Simulation summary

r²SCAN predicts that Fe2Mn13 [#2] has a max. atomic-sphere spin moment ms of 3.71 Bohr magnetons.
r²SCAN gives CoIn5Ti [#123] a max. atomic-sphere spin moment ms of 1.12 Bohr magnetons.
r²SCAN gives N6OOs2Sr6 [#148] a max. atomic-sphere spin moment ms of 0.45 Bohr magnetons.
r2SCAN+U gives BrCoO2Sr [#63] a max. atomic-sphere spin moment ms of 1.74 Bohr magnetons.
r2SCAN+rVV10 predicts that CeCs2GdS4 [#164] has a max. atomic-sphere spin moment ms of 6.97 Bohr magnetons.
r²SCAN gives Cr4Rh4Ir5 [I4/m] a max. atomic-sphere spin moment ms of 2.61 Bohr magnetons and an energy of the lowest competing magnetic order relative to the lowest altermagnetic order of -203 meV per magnetic atom.
r2SCAN+U gives lithium iron(II) chloride [#74] a max. atomic-sphere spin moment ms of 3.61 Bohr magnetons and an energy of the lowest competing magnetic order relative to the lowest altermagnetic order of -4.4 meV per magnetic atom.
r²SCAN gives FeNb4Si [#97] a max. atomic-sphere spin moment ms of 1.90 Bohr magnetons.